[rev-vdW-DF2] intermetallic Pt₄Cu₃Al₃ (P3m1), V_Pt× (next to 5 Al, 3 Cu and 3 Pt), 30 atoms per supercell, pure elements as reference (remark: doubtful: it includes the strain energy of another functional's geometry): formation enthalpy = 2.06 eV
[r2SCAN+D3(BJ)] AsP3 (Pm), sheet, 3 layers (remark: doubtful): ionization energy = 5.07 eV
[r2SCAN meta-GGA] calcium ruthenium platinum silicide CaRuPtSi₂ (I4̄m2), Ge_Si, 1 of 10 replaced: DOS near EF (about ±0.4 eV) = 0.319 states/eV per atom
[r2SCAN meta-GGA] Cd2HgS3 (P3m1), (11-20) surface, 8.3 Å film: electron affinity χ = 4.43 eV
[vdW-DF] intermetallic La₂Pd₄Zn₃In (P4̄m2), V_Pd× (site 2 of 3), 30-atom host supercell: DOS near EF (about ±0.4 eV) = 0.608 states/eV per atom
[DFT (PBEsol)] cesium thallium gallium oxide Cs₃Tl₂GaO₆ (C2/m): arithmetic mean of the Voigt and Reuss shear moduli = 30.96 GPa, Hill-averaged Young's modulus = 83.14 GPa, mixing enthalpy with respect to R3̄m CsTlO₂ and R3̄m CsGaO₂ = 5.227 meV atom⁻¹, νH = 0.343, aggregate compressional wave velocity VP = 4.011 km/s, isotropic aggregate VS = 1.962 km/s
[optB86b-vdW] Sn₃S₄Se₂, V_Se× in a sheet, 36-atom host supercell (remark: doubtful): work function φ = 5.03 eV
[HISS] intermetallic ScZrRuIn(110) slab (P4mm), 4.5 Å thick film: calculated band gap Eg = 0.00 eV
[HSE06 hybrid DFT] orthorhombic BeSiN₂(100) slab, 7.5 Å thick film: electron affinity χ = 2.64 eV
[mBEEF] intermetallic La₃Zn₂Ga(100) slab (Cmmm), 7.8 Å thick film (remark: doubtful): DOS near EF (about ±0.2 eV) = 0.759 states/eV per atom
[HSEsol] intermetallic CaMg₅Cu₂(010) slab (Immm), 4.1 Å thick film (remark: doubtful): DOS near EF (about ±0.2 eV) = 0.674 states/eV per atom
[r2SCAN meta-GGA] calcium ruthenium cobalt germanide Ca₂Ru₃CoGe₄ (P4̄m2), Os_Ru (site 1 of 3), 1 of 9 replaced: DOS near EF (about ±0.4 eV) = 0.536 states/eV per atom
[r2SCAN meta-GGA] intermetallic CaMgSn₆ (P4/mmm), V_Ca×, 32 atoms per supercell, pure elements as reference: formation enthalpy = 1.93 eV
[mBEEF] NaMgSb (P4/nmm), Ag substituting for Mg, 1 in 16 (remark: doubtful: it includes the strain energy of another functional's geometry): ΔE_sub = 1.04 eV
[DFT (PBEsol)] potassium scandium thallium iodide KScTl₂I₆ (R3), Cuᵢ×, 30-atom host supercell: total magnetic moment per cell = 1 μ_B, largest local spin magnetic moment μ_spin = 0.256 μ_B
[SCAN+rVV10] sodium palladium selenide Na₂PdSe₂ (Cmc2₁), (100) face, 7.4 Å thick film (remark: doubtful: it includes the strain energy of another functional's geometry): surface energy γ = 1.02 J m-2
[DFT (PBEsol)] intermetallic Sc₆RuCo (I4/mmm): DOS near EF (about ±0.4 eV) = 1.276 states/eV per atom, spin polarization around the Fermi energy = 3.49 %, largest local spin magnetic moment μ_spin = 0.152 μ_B
[PET-MAD-S 1.6 (machine-learned potential)] full-Heusler VRu₂Ga(110) slab, 6.3 Å thick film: surface energy γ = 2.50 J m-2
[rVV10] hafnium zirconium titanium sulfide Hf₂ZrTiS₈ (P3m1), V_S× (site 8 of 8), 36-atom host supercell (remark: doubtful): total magnetic moment per cell = 0.160 μ_B, largest local spin magnetic moment μ_spin = 0.023 μ_B
[DFT (PBEsol)] lead tin mercury selenide Pb₃Sn₂HgSe₆ (P1̄), Au_Pb (site 2 of 2), 1 of 9 replaced: DOS near EF (about ±0.4 eV) = 0.248 states/eV per atom
[DFT (PBEsol)] intermetallic NiCuAl₂ (R3m): frequency of the lowest Γ-point optical mode (negative values denote imaginary frequencies) = 101.7 cm⁻¹
[r2SCAN+D3(BJ)] W₅S₇Se₃ (Cm), free-standing 2D crystal, 2L (remark: doubtful): electron affinity χ = 3.75 eV
[HSE06 hybrid DFT] TiSi₃C₄(010) slab (Cm), 7.8 Å thick film: ⟨dNN⟩ = 1.843 angstrom, separation of the film's two opposite outermost atomic planes = 6.592 angstrom, smallest interatomic separation = 1.763 angstrom
[PBEsol+SOC] intermetallic MgZnBi, free-standing 2D crystal: work function φ = 3.96 eV